Task: estimate the ωB97M-V//r2SCAN+rVV10 result for MoO2Cl2 adsorbed on hydroxylated monoclinic ZrO2(-111), with 4.5 bridging OH per nm² (1.33 nm² cell) (remark: not checked against measurements; includes a rearrangement of the surface).
Answer: energy change on adsorption of the intact molecule (negative if bound) -2.69 eV

Task: estimate the transition-state theory on rev-vdW-DF2//r2SCAN+rVV10 (no better than guessing on published processes) result for the initial uptake of bis(ethylbenzene)molybdenum after the inhibitor bis(dimethylamino)dimethylsilane (100 Pa; a layer with a one-molecule gap in each cell wherever it stays) on bare W(110) versus amorphous Si3N4 with 4.3 NH2 and 4.3 NH per nm² (precursor at 10 Pa) (remark: this method missed its lab check on sticking probabilities; first steps on ideal surfaces, not a film's selectivity; one patch of a glass that a learned potential made; the slab has a lower form; this approach missed its lab check on selectivity; uptake on Si3N4 is rough; uptake on W(110) may be too high).
Answer: orders of magnitude by which uptake on W(110) is faster than on Si3N4 at 150 °C 19.3, orders of magnitude by which uptake on W(110) is faster than on Si3N4 at 250 °C 16.9 and orders of magnitude by which uptake on W(110) is faster than on Si3N4 at 350 °C 15.3

Q: What does DFT-r2SCAN give for interstitial H neighboring O-site F in magnesium monoxide (charge 0, atom: Mg with 1 F at 1.89 Å and 5 O at 2.00 to 2.15 Å, 1.9 Å from the defect)?
A: The ground-state partial charge on magnesium from Bader analysis is 1.67 e and the change in Mg Bader charge relative to the perfect crystal is 0.00 e.

Q: What does binary-encounter-Bethe (BEB) theory on Hartree-Fock orbitals with an ωB97M-V threshold give for gaseous WEtF5 (name: ethylpentafluorotungsten) (remark: not checked against measurements; Hartree-Fock's electronic state may differ from DFT's)?
A: The total electron-impact ionization cross section at the peak is 12.7 Å² and the position of the maximum in the electron ionisation cross-section is 107 eV.

Task: estimate the binary-encounter-Bethe (BEB) theory on Hartree-Fock orbitals with an ωB97M-V threshold result for gaseous HfF3Cl (name: chlorotrifluorohafnium) (remark: not checked against measurements; Hartree-Fock's electronic state may differ from DFT's).
Answer: total electron-impact ionization cross section at the peak 8.72 Å² and position of the maximum in the electron ionisation cross-section 99 eV

Task: estimate the r2SCAN + Landauer transport result for Ta at the (10-12)[1-210] symmetric tilt grain boundary in hcp Ru (substituting for Ru, 5.84 solute atoms per nm²) (remark: this method missed its lab check on pure metals' clean boundaries; may not be converged).
Answer: solute-induced increase in specific grain boundary resistance 0.074 fΩ m², RA product 0.618 fΩ m², ⟨R⟩, average electron reflection probability 51.8 % and Landauer conductance per unit cross-sectional area 0.8387 ×10¹⁵ S/m²

Q: What does r2SCAN+rVV10 give for ZrO2 in the antipolar Pbca structure with a cation-site Sn doping level of 37.5% (stress-free, one quasi-random Zr20Sn12O64 cell)?
A: The unit-cell volume per cation site is 33.28 Å^3.

Q: What does r2SCAN-D4//ωB97X-D3(BJ) give for the gas-phase ion-pair formation e⁻ + GaEtCl → GaCl⁻ + C2H5⁺ + e⁻ (remark: not checked against measurements)?
A: The reaction threshold energy from thermochemistry at 0 K is 8.65 eV.

Q: What does rev-vdW-DF2 give for the reaction CHNH* → CH* + NH* on Si-terminated IrSi(011) (axes b < a < c)?
A: The carbon-nitrogen distance in the activated complex (bond being broken) is 2.24 Å, the abs(ν_imag) at the TS, rigid slab is 224 cm^-1, the total net Bader charge of the adsorbed species in the TS geometry is -1.15 e and the ZPE(TS) − ZPE(reactant state) is -0.10 eV.

Task: estimate the rev-vdW-DF2 result for Re on Hf's site beside a vacancy of S in free-standing monolayer 1T-HfS2 (remark: such values missed their lab check).
Answer: (0/−1) charge transition level above the VBM 1.02 eV, (0/−1) charge transition level below the CBM 0.20 eV and (0/-1) transition level referenced to vacuum -5.50 eV

Q: What does optB88-vdW//r2SCAN+rVV10 give for MoCl5 adsorbed on a full inhibitor layer of butyltrihydroxysilane (bound by Si(nBu)(OH)3 + H* → SiC4H11O2* + H2O; 2.8 per nm²), less one molecule per cell, on a-SiO2 slab with 4.1 surface OH per nm² (1.45 nm² cell) (remark: not checked against measurements; one patch of a glass that a learned potential made; the slab has a lower form)?
A: The energy change on adsorption of the intact molecule (negative if bound) is -1.54 eV.

Q: What does r2SCAN+rVV10 give for a slab model of the orthorhombic Pca21 Hf0.5Zr0.5O2 (111) surface (free-standing, 5 cation layers) (polar axis c, Hf and Zr in alternate planes, with 3 NH3 taken up on each face per 45 Å² cell) (remark: not checked against measurements)?
A: The mean bond length ⟨d⟩ between NH3 and its 1 cation neighbour on the face with positive bound charge is 2.41 Å, the mean Bader charge of NH3 ligands bound to 1 cation on the face at the positive end of the polarization is 0.02 e, the avg. O bond length (O CN = 2, positive polar face) is 2.06 Å, the average Bader charge of 2-fold coordinated O on the positive polar surface is -1.31 e, the avg. O bond length (O CN = 3, positive polar face) is 2.13 Å and the average Bader charge of 3-fold coordinated O on the positive polar surface is -1.33 e.

Q: What does LC-ωPBE-D3(BJ)/SMD//B3LYP-D4 give for aqueous germanium–germanium bond oxidation in the GeH(GeH3)(OH)–GeH3 cluster model of Ge with HO2⁻ as the oxidant (3 further explicit waters, etchant at 1 mol/L, an alternative to the lowest path found, multistep oxidation) (remark: this method missed its lab check; rough, as a constrained structure stands in for a saddle; ωB97M-V's barriers for Ge and SiGe are far above those from measured etch rates)?
A: The maximum Gibbs energy rise from the reactants or any minimum to a later transition state at 25 °C is 117.1 kJ mol⁻¹.

Q: What does PBEsol ΔSCF on r2SCAN+rVV10 geometries give for an O atom (bonded to Mo; one of 2 alike) of intact adsorbed MoO2Cl2 on Si0.5Ge0.5(100), with OH on each dimer's Si and H on its Ge, on alternate sides of the row (coverage 0.82 per nm²) (remark: its lab check passed, but had no case like this; one random arrangement of the alloy; at best metastable, as a reacted form is lower; less sure, as electrons probably drifted into a level that the hole pulls down)?
A: The O 1s XPS binding energy referred to the vacuum level of the surface before adsorption and calibrated to a single measured peak is 535.23 eV.

Q: What does ωB97M-V/SMD//B3LYP-D4 with 12 explicit outer waters and a learned potential's vibrations give for the aqueous conversion of [Ru(C2H7O7P2)(H2O)5]²⁺ (octahedral, doublet, ligand bound by 1 phosphoryl O, protonated at alcohol O and phosphoryl O ×3) to [Ru(C2H7O7P2)(H2O)4]²⁺ (octahedral, doublet, ligand bound by 2 phosphoryl O, protonated at alcohol O and phosphoryl O ×3) (balanced by liquid water; ligand, in any protonation state: 1-hydroxyethane-1,1-diphosphonate) (remark: not checked against measurements; unsure by about 10 kJ/mol)?
A: The change in standard Gibbs free energy at 25 °C is 0.0 kJ mol⁻¹.

Task: estimate the RPBE result for Li2PtSb (F-43m).
Answer: lattice parameter a 6.416 Å

Q: What does DFT-r2SCAN give for Si replacing W at the (211) twin in C11b-structured WSi2 (substituting on the most open W site, one antisite atom per 0.85 nm²) (remark: not checked against measurements)?
A: The bulk-to-segregation-site energy difference for the solute, substitutional in bulk WSi2 as reference (negative = exothermic segregation) is -1.85 eV.

Task: estimate the DFT-r2SCAN result for a suspended (111)-oriented film, 1.86 nm in thickness, of copper (Fm-3m) (9 atomic layers, with 9 N atoms/nm² adsorbed in an ordered layer on the top face) (remark: not checked against measurements; the adsorbed layer is unstable against desorbing as molecules).
Answer: adsorption energy per N atom relative to ½ N2 (negative = bound, no ZPE) 1.93 eV

Q: What does ωB97M-V/SMD//B3LYP-D4 give for the fifth intermediate in the aqueous cleavage of the Si-Si bond of Si(NH2)3-SiH3 (a cluster model of silicon-rich nitride) by HF (3 further explicit waters, etchant at 1 mol/L, associative path; at this point: with the bond broken and a new group on the center)?
A: The central Si atomic charge (IAO) is 1.84 e and the net atomic charge of the leaving Si from IAO population analysis is -0.30 e.

Q: What does B2GP-PLYP-D3(BJ)//ωB97X-D3(BJ) give for the gas-phase dissociation HfCl3(OPh) → HfCl2(OPh) + Cl (remark: not checked against measurements)?
A: The bond dissociation energy (BDE) at 0 K is 5.32 eV.

Q: What does rev-vdW-DF2 give for an ordered monolayer of the thiol C12H26S (R-SH → RS* + ½ H2, R = dodecyl) on clean W(110) single-crystal surface (4.04 molecules per nm², 2 per cell) (remark: this kind of calculation missed its lab check)?
A: The z_max(molecules) − z_max(uncoated surface), excluding H atoms is 12.8 Å.

Task: estimate the DFT-r2SCAN result for the 12 Ga atoms in In-Ga-Zn oxide (amorphous, 3:1:2 metal atomic ratio) (defect-free, quenched sample 6) (remark: not checked against measurements; a learned potential made the glass).
Answer: std dev of initial-state ΔBE(Ga 1s) over atomic sites 0.19 eV, lowest initial-state Ga 1s core-level shift (CLS) with respect to the mean binding energy -0.29 eV and highest initial-state Ga 1s binding energy minus the mean for the same atoms 0.41 eV

Task: estimate the DFT-r2SCAN result for a Zn atom (bonded to 4 O; 3.49 Å from the defect) at interstitial H (charge +1; as a hydroxyl; nearest metals Zn at 2.5 Å, Zn at 2.5 Å, In at 2.7 Å, Zn at 2.7 Å and In at 3.0 Å) in amorphous In-Ga-Zn oxide (In:Ga:Zn = 2:1:3) (remark: not checked against measurements; a learned potential made the glass; without the cell's charged background, about 0.2 eV higher per unit of positive charge; with the core hole its sign may differ).
Answer: Zn 1s binding energy shift in the initial-state approximation, relative to the Zn mean in the pristine film -0.28 eV and initial-state Zn 1s core-level binding energy shift relative to the same atom in the defect-free structure -0.10 eV

Q: What does DFT-r2SCAN give for interstitial H neighboring Al-site B in aluminium nitride (charge -1, Cs symmetry, atom: the defect's B, with 1 H and 3 N as neighbours)?
A: The highest local vibrational mode (LVM) frequency with only this atom allowed to move is 854 cm^-1, the Einstein wavenumber along the intermediate principal axis (all other atoms fixed) is 656 cm^-1 and the Einstein wavenumber along the softest principal axis (all other atoms fixed) is 652 cm^-1.